DFT results

Formula	Case	Theory	Remark	Result
M-phase (P21/c) HfO2 (-101) film with 8 layers of metal ions and vacuum on both sides	biaxial strain ε = -3%, bare surfaces	r²SCAN+rVV10	this method missed its lab check	change from the bulk in the spacing between cation layers 1 and 2 (counted from the surface, mean of both faces) -7.0 %; change from the bulk in the spacing between cation layers 2 and 3 (counted from the surface, mean of both faces) 1.0 %; change from the bulk in the spacing between cation layers 3 and 4 (counted from the surface, mean of both faces) 1.1 %; change from the bulk in the spacing between cation layers 4 and 5 (counted from the surface, mean of both faces) -0.6 %
Pca2_1 Hf0.5Zr0.5O2 (111) slab in vacuum (5 cation layers)	P ∥ c, alternating Hf/Zr planes, unpassivated	r²SCAN+rVV10	this method missed its lab check	change from the bulk in the spacing between cation layers 1 and 2 (counted from the polarization's positive face) 0.1 %; change from the bulk in the spacing between cation layers 2 and 3 (counted from the polarization's positive face) 0.5 %; change from the bulk in the spacing between cation layers 3 and 4 (counted from the polarization's positive face) 0.4 %; change from the bulk in the spacing between cation layers 4 and 5 (counted from the polarization's positive face) 0.0 %
a free-standing (001) film of 10 cation layers cut from rutile (P42/mnm) TiO2	in-plane lattice relaxed, with areas as cut, bare	r²SCAN+rVV10	this method missed its lab check	change from the bulk in the spacing between cation layers 1 and 2 (counted from the surface, mean of both faces) -44.6 %; change from the bulk in the spacing between cation layers 2 and 3 (counted from the surface, mean of both faces) 39.8 %; change from the bulk in the spacing between cation layers 3 and 4 (counted from the surface, mean of both faces) -28.2 %; change from the bulk in the spacing between cation layers 4 and 5 (counted from the surface, mean of both faces) 27.7 %; change from the bulk in the spacing between cation layers 5 and 6 (counted from the surface, mean of both faces) -24.0 %
t-ZrO2 (100) slab in vacuum (P42/nmc, 8 cation layers)	indices referred to a 3.6 × 3.6 × 5.2 Å cell, 1 O adsorbed as peroxide per 37 Å² surface cell on each side	r²SCAN+rVV10	not checked against measurements; it may have no barrier to the lower form; only metastable	change from the bulk in the spacing between cation layers 1 and 2 (counted from the surface, mean of both faces) -18.8 %; change from the bulk in the spacing between cation layers 2 and 3 (counted from the surface, mean of both faces) 10.9 %; change from the bulk in the spacing between cation layers 3 and 4 (counted from the surface, mean of both faces) -4.2 %; change from the bulk in the spacing between cation layers 4 and 5 (counted from the surface, mean of both faces) 3.3 %
freestanding MgO thin film with (110) surfaces and 10 cation layers derived from the Fm-3m rocksalt structure	2×2 in-plane cell, uptake of 1 NH3 per face per 50 Å²	r²SCAN+rVV10	not checked against measurements	change from the bulk in the spacing between cation layers 1 and 2 (counted from the surface, mean of both faces) -8.5 %; change from the bulk in the spacing between cation layers 2 and 3 (counted from the surface, mean of both faces) 4.1 %; change from the bulk in the spacing between cation layers 3 and 4 (counted from the surface, mean of both faces) -1.5 %; change from the bulk in the spacing between cation layers 4 and 5 (counted from the surface, mean of both faces) 0.8 %; change from the bulk in the spacing between cation layers 5 and 6 (counted from the surface, mean of both faces) -0.5 %
free-standing wz-AlN(10-10) (bulk space group P6_3mc, thickness of 5 cation layers)	uncovered surfaces	r²SCAN+rVV10	this method missed its lab check	change from the bulk in the spacing between cation layers 1 and 2 (counted from the surface, mean of both faces) -2.2 %; change from the bulk in the spacing between cation layers 2 and 3 (counted from the surface, mean of both faces) -1.0 %
unsupported slab model of β-Ga2O3(010) built from 9 cation layers of the C2/m crystal	indexed with a = 12.2 Å, b = 3.0 Å, c = 5.8 Å, no adsorbates	r²SCAN+rVV10	this method missed its lab check	change from the bulk in the spacing between cation layers 1 and 2 (counted from the surface, mean of both faces) 0.2 %; change from the bulk in the spacing between cation layers 2 and 3 (counted from the surface, mean of both faces) -0.4 %; change from the bulk in the spacing between cation layers 3 and 4 (counted from the surface, mean of both faces) 0.5 %; change from the bulk in the spacing between cation layers 4 and 5 (counted from the surface, mean of both faces) -0.1 %